Simulation summary

When GaCeSbO6 in P-31c, No. 163 is calculated with r²SCAN, the hole mass (in the ab plane) is 2.5 m_e and the hole mass (along c) is 2.3 m_e.